At the hybrid DFT (HSE06) level, a (110)-oriented surface of Al5Ti4 [I4/mmm] (6.1 Å thick film) shows a calculated VBM–CBM gap of 0.00 eV.
At the r²SCAN+rVV10 level, a neutral Au vacancy (V_Au) in InAuNiPd [Pmmm] (32-atom supercell, elemental reference states) shows an energy of formation of 1.55 eV.
According to DFT (r2SCAN), a Li-for-Al substitution (Li_Al) in 3C-aluminium nitride (1 in every 27 substituted) has a lattice parameter a of 4.379 Å, a ⟨dNN⟩ (dopant site, 4-fold coordination) of 2.054 Å and a lattice volume change on a per-atom basis of 0.645 %.
According to DFT (PBEsol), a (110)-oriented surface of Al4ScY5 [P4/mmm] (7.5 Å thick film) has a D(E) averaged from about 0.2 eV below to about 0.2 eV above EF of 1.268 states/eV per atom.
At the BEEF-vdW level, WRuNi2 [P4/mmm] shows a D(E) averaged from about 0.4 eV below to about 0.4 eV above EF of 0.754 states/eV per atom.
At the DFT (PBEsol) level, NaCu3ZrTe2S2 [Cmm2] shows a ΔEf of -0.62 eV/atom.
According to HISS, a (010)-oriented surface of BiTlRbCs [Imm2] (15.7 Å thick film) has a calculated VBM–CBM gap of 0.36 eV.
According to LAK, a S-for-Cl substitution (S_Cl) (site 2 of 2) in rubidium chloride (RbCl) [R3m] (12.5% S-doped) (remark: doubtful: differences from other cells or methods may come from unequal k-meshes, smearings or other settings) has a largest local magnetic moment (spin contribution) of 0.522 μ_B.
According to hybrid DFT (HSE06), PtCa2O4 [Pbam] has an atomic volume of 12.5 A^3/atom.
At the DFT (r2SCAN) level, W substituting for Ta (site 1 of 3) in Ta5Al3 [Cmmm] (1 in 20) shows a D(E) averaged from about 0.4 eV below to about 0.4 eV above EF of 0.527 states/eV per atom.
At the DFT (r2SCAN) level, a (110)-oriented surface of ordered Ba0.5Sr1.5Zn [C2/m] (12.8 Å thick film) shows an average nearest-neighbor distance ⟨dNN⟩ of 3.058 Å, a geometric slab thickness excluding atomic radii of 12.21 Å and a minimum distance between any two atoms of 2.561 Å.
According to MACE-MPA-0 (machine-learned potential), Bi6Cu2SiGeSe14 [P3] has a GH of 10.76 GPa, a Young's modulus E in the Hill approximation of 27.67 GPa, a maximum zone-centre phonon frequency ω_max of the modelled cell of 399.0 cm⁻¹, an energy relative to the composition-weighted average of Bi3CuSiSe7 and Bi3CuGeSe7 in their P63 forms of -0.088 meV/atom, a Poisson's ratio (Hill) of 0.285 and a polycrystalline longitudinal elastic wave velocity vl of 2.351 km/s.